Calculated properties

HSE06 predicts that Mn2FeCoAl8 (I4/mmm) has a density of states within about 0.4 eV of the Fermi energy of 0.177 states/eV per atom, a spin polarization near EF of -35.82 % and a maximum spin magnetic moment on a single atom of 1.391 μ_B.
PBEsol gives orthorhombic ordered Ga₀.₄Al₀.₆P₀.₈As₀.₂ (Imm2) (biaxially strained by +1.2% in the (010) plane) a calculated band gap of 1.3 eV.
MVS gives cubic Cs₂LiSb (F4̄3m) a calculated band gap of 2.3 eV.
PET-MAD-S 1.6 (machine-learned potential) gives rhombohedral HgBe₄STe₄ (R3m) a volume per atom of 23 Å^3/atom.
HSE06+D3(BJ) predicts that orthorhombic InGaTe₃ (Cmc2₁) (+1.5% strain applied along the [100] axis) has a lowest optical-branch frequency at the BZ center (negative for an imaginary mode) of 28.67 1/cm.
r2SCAN predicts that Be4CdTe5 (I-4m2) (+0.8% uniaxial strain along [001]) has a strain energy per atom of 0.341 meV atom⁻¹ and a tension-positive uniaxial stress of 0.551 GPa.
HSE06 gives orthorhombic CsAuZnSe₂ (Cmme) (applied [001]–[100] shear of +3.38%) a calculated band gap of 2.7 eV.
HSEsol gives orthorhombic ordered In₀.₈Al₀.₂P₀.₂As₀.₈ (Imm2) (+3% strain applied along the [100] axis) a calculated band gap of 0.9 eV.
r2SCAN+rVV10 predicts that hexagonal MgGeTe₂ (P6₃mc) has a lowest optical-branch frequency at the BZ center (negative for an imaginary mode) of 10.01 1/cm.
PET-OMat-S (machine-learned potential) predicts that GaAl2As2Sb (I-4m2) (remark: without LO-TO splitting) has a highest Γ-point phonon frequency of 353 1/cm.
r2SCAN predicts that monoclinic Y₅Ta₂O₁₂ (C2/m) has a highest Γ-point phonon frequency of the simulation cell of 770.6 1/cm.
PBEsol gives monoclinic Ca₃La₃As₂PS₃ (Cm) a mh* (harmonic average over directions) of 0.573 mₑ, a Hill shear modulus of 38.03 GPa, a Young's modulus (Voigt–Reuss–Hill average) of 94.61 GPa, a highest Γ-point phonon frequency of the simulation cell of 247.7 1/cm, an energy of mixing ΔE_mix (reference states: CaLaAsS and CaLaPS, both in space group R3m) of 0.959 meV atom⁻¹ and a polycrystalline Poisson's ratio ν (Hill average) of 0.244.
r2SCAN gives wurtzite BeO (P63mc) (-1.5% biaxial strain in the (11-20) plane) a perpendicular strain ε⊥ along the (112̄0) normal of 0.753 %.
PBEsol predicts that SrAgSn3 (I4mm) has a calculated band gap of 0.0 eV.
LAK gives tetragonal CaSiO₂S (P4mm) a ΔHf of -2.4 eV/atom.
r2SCAN+D3(BJ) predicts that In2Al4Sb3As3 (P3m1) has a ΔHf of -0.3 eV/atom.